Simulation summary

Within DFT (PBEsol), Ti3Mo in Imma is found to have a total energy with respect to the Immm structure of 62.08 meV per atom.